DFT-PBEsol gives Sc2InAl2N5 [#160] (R3m order with 25% unlike pairs) a volume of 10.3 Å³ per atom.
DFT-r2SCAN gives L21 ZnCo2Ge a net magnetic moment of 0.23 μB per atom.
DFT (LDA) predicts that WMo [#166] has a density of 14.93 g/cm³, a mean distance to the nearest neighbour of 2.676 Å, a lattice constant a of 2.951 Å, a lattice constant c of 12.38 Å and a shortest distance from W to another atom of 2.676 Å.
Experimentally, unstrained Mg3Sb2 (P-3m1) has a band gap of 0.82 eV (0 K). PBEsol0 predicts that Mg3Sb2 [P-3m1] (-0.8% uniaxial strain along [0001]) has a theoretical band gap of 1.12 eV.
GFN1-xTB (tight binding) predicts that WMoS2Se2 [#187] (-1.5% biaxial strain in the (0001) plane) (remark: doubtful: it relaxed to a cell whose proportions differ from the given one's by over 8%) has an energy relative to the unstrained cell of 5.137 meV/atom and a mean in-plane stress, positive in tension of -3.081 GPa.
DFT-PBE gives Co4Cu3Al7 [#156] a density of states within about 0.4 eV of the Fermi level of 0.633 states/eV per atom, a spin polarisation near the Fermi level of -30.77 % and a largest spin moment on one atom of 1.182 μB.
WC gives CdNi2O4 [#227] (spins alternating (001) planes) (remark: doubtful: it includes the strain energy of another functional's geometry) an energy relative to the ferromagnetic start of 5.53 meV per Ni atom.
DFT-PBEsol predicts that AuInO2 [#194] (remark: without LO-TO splitting) has a highest zone-center phonon frequency of 659 cm⁻¹.
DFT-r2SCAN gives GeSe2O6 [#14] (remark: doubtful: it includes the strain energy of another functional's geometry) a formation energy of -1.08 eV per atom.
MACE-MPA-0 (machine-learned potential) predicts that BeSnP2 [I-42d] has a volume of 20.0 Å³ per atom.
GW (G₀W₀@PBEsol) predicts that InGa2AlP4 [#115] (+1.5% uniaxial strain along [001]) has a theoretical band gap of 2.00 eV.
DFT (LDA) gives Li2HfO3 [#12] (+3% biaxial strain in the (001) plane) (remark: without LO-TO splitting) a highest zone-center phonon frequency of 640 cm⁻¹.
DFT-PBE predicts that Mo2Ru2CAs3 [#156] has a density of states within about 0.2 eV of the Fermi level of 1.007 states/eV per atom.
GFN1-xTB (tight binding) gives wurtzite GaAs [#186] (-2.25% uniaxial strain along [11-20], other dimensions held) a lowest optical phonon at the zone centre (negative if imaginary) of 44.73 cm⁻¹.
DFT-r2SCAN gives rock-salt GeSe a longitudinal speed of sound in a polycrystal of 4.717 km/s, a transverse speed of sound in a polycrystal of 2.907 km/s and an elastic Debye temperature of 339.8 K.
SevenNet-l3i5 (machine-learned potential) predicts that SiGeP2O [#4] has a bulk modulus of 24 GPa.